We ran r2SCAN on Ba3SrO8 (space group Immm) and found that its mean nearest-neighbour (NN) distance of strontium for a coordination number of 10 is 2.684 Å.